Computed values

Within r²SCAN, an O atom (bonded to 1 Ga and 2 Zn; to 1 Ga and 3 Zn without the defect; 3.19 Å from the defect) at an O vacancy (charge +2; the missing O was bonded to 1 Ga and 2 Zn; nearest metals Ga at 1.9 Å, Zn at 2.9 Å, Ga at 2.9 Å, Zn at 3.0 Å and Zn at 3.1 Å) in amorphous Ga-Zn-O with Ga:Zn = 2:1 (remark: such values missed their lab check; a learned potential made the glass) is found to have an oxygen-17 quadrupolar coupling C_Q of 4.65 MHz and a quadrupolar asymmetry of 0.55. An O atom (bonded to 2 Ga and 1 Zn; 3.28 Å from the defect) at an O vacancy holding one H (charge -1; as H on metal; the missing O was bonded to 1 Ga and 2 Zn; nearest metals Ga at 1.8 Å, Zn at 2.1 Å, In at 2.5 Å, Zn at 3.0 Å and Zn at 3.4 Å) in amorphous InGaZnO4 was studied in r²SCAN (remark: such values missed their lab check; a learned potential made the glass; metals trap two of the electrons, and in HSE06 such forms are almost never as stable as charge +1; includes a lasting rearrangement of the glass), where its oxygen-17 quadrupolar coupling C_Q equals 4.75 MHz and its quadrupolar asymmetry equals 0.67. An O atom (bonded to 2 Ga and 1 Zn; 2.75 Å from the defect) at interstitial H (charge -1; as H on metal; nearest metals Ga at 1.6 Å, Ga at 2.2 Å, Ga at 3.0 Å, Zn at 3.1 Å and Zn at 3.3 Å) in amorphous Ga-Zn-O with Ga:Zn = 1:1 was studied in LAK on r2SCAN geometries (remark: such values missed their lab check; a learned potential made the glass; usually not the lowest form at this charge), where its oxygen-17 quadrupolar coupling C_Q equals 5.14 MHz. An O atom (bonded to 1 In, 1 Ga and 2 Zn at 1.83 to 2.27 Å) in amorphous In-Ga-Zn oxide (In:Ga:Zn = 3:1:2) (defect-free, quenched sample 7) was studied in r2SCAN with semicore states (remark: such values missed their lab check; a learned potential made the glass), where its oxygen-17 quadrupolar coupling C_Q equals -2.64 MHz. Within LAK on r2SCAN geometries, an O atom (bonded to 3 Zn at 1.89 to 1.94 Å) in a-InGaZnO (In:Ga:Zn = 1:2:1) (defect-free quenched configuration #3) (remark: such values missed their lab check; a learned potential made the glass) is found to have an oxygen-17 quadrupolar coupling C_Q of 3.10 MHz. Within r²SCAN, an O atom (bonded to 1 In and 3 Zn; 3.19 Å from the defect) at an O vacancy (charge 0; the missing O was bonded to 1 In, 1 Ga and 2 Zn; nearest metals In at 1.5 Å, Ga at 1.8 Å, Zn at 1.8 Å, Zn at 2.8 Å and Ga at 3.7 Å) in amorphous In-Ga-Zn oxide (In:Ga:Zn = 2:1:1) (remark: such values missed their lab check; a learned potential made the glass) is found to have an oxygen-17 quadrupolar coupling C_Q of 1.71 MHz and a quadrupolar asymmetry of 0.77. Within r²SCAN, an O atom (bonded to 2 Ga and 2 Zn; 3.27 Å from the defect) at an O vacancy holding one H (charge +1; as H on metal; the missing O was bonded to 1 Ga and 2 Zn; nearest metals Ga at 1.8 Å, Zn at 1.9 Å, Zn at 2.3 Å, Zn at 2.6 Å and Ga at 3.3 Å) in a-InGaZnO (In:Ga:Zn = 1:3:6) (remark: such values missed their lab check; a learned potential made the glass) is found to have an oxygen-17 quadrupolar coupling C_Q of 3.04 MHz and a quadrupolar asymmetry of 0.87. An O atom (bonded to 1 In, 1 Ga and 1 Zn at 1.86 to 2.14 Å) in amorphous In-Ga-Zn oxide (In:Ga:Zn = 3:1:1) (defect-free, quenched sample 1) was studied in r2SCAN with semicore states (remark: such values missed their lab check; a learned potential made the glass), where its oxygen-17 quadrupolar coupling C_Q equals 3.30 MHz. An O atom (bonded to 1 In and 3 Zn; 3.30 Å from the defect) at interstitial H (charge -1; as a hydroxyl; nearest metals Zn at 2.3 Å, Zn at 2.4 Å, Zn at 2.5 Å, Zn at 2.7 Å and Zn at 2.9 Å) in amorphous In-Zn oxide (In:Zn = 1:3) was studied in LAK on r2SCAN geometries (remark: such values missed their lab check; a learned potential made the glass; it may ionize in a larger cell; metals trap two of the electrons, and in HSE06 such forms are almost never as stable as charge +1; includes a lasting rearrangement of the glass), where its oxygen-17 quadrupolar coupling C_Q equals 2.70 MHz. Within HSE06 on r2SCAN geometries, an O atom (bonded to 3 Ga at 1.82 to 1.85 Å) in amorphous Ga2O3 (defect-free, quenched sample 3) (remark: such values missed their lab check; a learned potential made the glass) is found to have an oxygen-17 quadrupolar coupling C_Q of 5.77 MHz. An O atom (bonded to 1 In, 1 Ga and 1 Zn; 3.29 Å from the defect) at interstitial H (charge -1; as a hydroxyl; nearest metals Zn at 2.4 Å, Zn at 2.5 Å, Zn at 2.6 Å, In at 2.8 Å and Zn at 3.1 Å) in a-InGaZnO (In:Ga:Zn = 1:1:2) was studied in r²SCAN (remark: such values missed their lab check; a learned potential made the glass; it may ionize in a larger cell; metals trap two of the electrons, and in HSE06 such forms are almost never as stable as charge +1), where its oxygen-17 quadrupolar coupling C_Q equals 4.97 MHz and its quadrupolar asymmetry equals 0.27. An O atom (bonded to 3 In and 1 Zn at 1.98 to 2.28 Å) in amorphous In-Zn-O with In:Zn = 1:1 (defect-free quenched configuration #1) was studied in r2SCAN with semicore states (remark: such values missed their lab check; a learned potential made the glass), where its oxygen-17 quadrupolar coupling C_Q equals 1.78 MHz.